When the Se(Cl) defect (site 1 of 2) in triclinic Cl2CuGaI2 (space group #1) (1 of 12 replaced) is calculated with r2SCAN, the net spin magnetic moment per cell is 1 Bohr magnetons and the largest atomic spin magnetic moment is 0.305 Bohr magnetons.
We ran MACE-MPA-0 (machine-learned potential) on the Y(Gd) defect in tetragonal Ag2Gd (space group #139) (1 of 9 replaced) and found that its substitution energy E_sub is -0.2 eV.
When the (11-20) trigonal C2Ga2MnMo3 surface (space group #156) (film thickness 7.5 Å) is calculated with HSE06, the electron work function is 4.0 eV.
When the (001) cubic CaF6Ti surface (space group #225) (film thickness 16.5 Å) is calculated with HSE06, the specific surface energy is 0.3 J/m².
We ran LDA on Nb substituting for W in BaWO4 (space group C2/c) (1 in 4) and found that its calculated maximum gap around the Fermi energy is 4.343 eV and its calculated energy gap between occupied and unoccupied states is 0.000 eV.
We ran r2SCAN on the (001) surface of Rh4Ni (space group Immm) (6.6 Å film) and found that its DOS near EF (about ±0.2 eV) is 1.062 states/eV per atom, its spin polarization near the Fermi level is -4.31 % and its largest atomic spin magnetic moment is 1.047 Bohr magnetons.
When the Ti(V) defect in tetragonal LiN2V (space group #122) (1 of 10 replaced) is calculated with r2SCAN+D3(BJ), the net spin magnetic moment per cell is 1 Bohr magnetons and the largest atomic spin magnetic moment is 0.059 Bohr magnetons.
When Tl2MnBrCl5 (space group I4mm) is calculated with PBEsol, the direction-averaged hole mass mh (harmonic mean) is 0.887 m0, the Hill shear modulus is 9.22 GPa, the VRH Young's modulus is 24.07 GPa, the frequency of the highest optical mode at Γ in the computed cell is 343.4 cm^-1, the largest atomic spin magnetic moment is 2.800 Bohr magnetons and the magnetocrystalline anisotropy energy (positive for an easy axis) is -0.022 meV per atom.
We ran B3PW91 on tetragonal Cu4LaO4S2Sb3Se2 (space group #107) (remark: doubtful: it includes the strain energy of another functional's geometry) and found that its mixing enthalpy with respect to P4mm Cu2Sb2O2SSe and P4mm Cu2La2O2SSe is -30.90 meV per atom.
We ran vdW-DF2 on an atomically thin sheet of monoclinic S3SeTaW (space group #6) (1L nanosheet) and found that its formation energy from the elements is -0.8 eV atom⁻¹.
We ran r2SCAN+SOC on the (001) monoclinic Cu4Si2Y3 surface (space group #12) (film thickness 7.7 Å) and found that its specific surface energy is 1.2 J/m².
When Mo2SeTe3 (space group C2/m) is calculated with PET-OMat-S (machine-learned potential) (remark: doubtful: it includes the strain energy of another functional's geometry), the formation energy from the elements is -0.4 eV atom⁻¹.
When the (11-20) surface of IrCu3Al6 (space group P3m1) (8.3 Å film) is calculated with PBEsol, the DOS near EF (about ±0.2 eV) is 0.280 states/eV per atom.
We ran PBEsol on the (100) tetragonal ordered Sr0.8Ca0.2S surface (space group #139) (film thickness 4.2 Å) and found that its valence band maximum below the vacuum level is 4.7 eV.
We ran HSE06 on orthorhombic Al3InMo2Sc (space group #42) and found that its formation energy from the elements is -0.3 eV atom⁻¹.
When the Mg(As) defect in cubic AsCu3S4 (space group #215) (1 of 4 replaced) is calculated with r2SCAN, the DOS near EF (about ±0.4 eV) is 0.458 states/eV per atom.
We ran HSE06+D3 on an atomically thin sheet of rhombohedral HfI6Na2 (space group #148) (2L) and found that its average nearest-neighbor distance is 2.923 angstrom, its distance between the outermost atomic planes is 10.32 angstrom and its mean interlayer distance is 6.937 angstrom.
When a (101) film of RhAuIn4 (about 7 Å thick ({111} on the underlying cubic axes)) is calculated with PBEsol, the calculated energy band gap is 0.0 eV.
We ran HSE06 on the (010) orthorhombic O5RbSr2Ta surface (space group #71) (film thickness 12.5 Å) and found that its specific surface energy is 1.0 J/m².
We ran r2SCAN on the (010) monoclinic Mg2Te3Zn surface (space group #9) (film thickness 6.7 Å) and found that its specific surface energy is 0.4 J/m².
We ran PBEsol on rhombohedral GeMgO6Y2 (space group #148) and found that its formation energy from the elements is -2.9 eV atom⁻¹.
When the V(In) (q = 0) defect (next to 1 Ga, 1 S and 2 Se) in monoclinic GaIn3S2Se2 (space group #8) (24-atom supercell) is calculated with r2SCAN+D3(BJ)-ATM, the calculated maximum gap around the Fermi energy is 1.383 eV and the calculated energy gap between occupied and unoccupied states is 0.000 eV.
We ran r2SCAN+SOC on LaScAl2 (space group P4/mmm) and found that its V/N is 23 Å³ per atom.
When tetragonal PdPt4RhTa6 (space group #139) is calculated with HISS, the DOS near EF (about ±0.4 eV) is 0.418 states/eV per atom.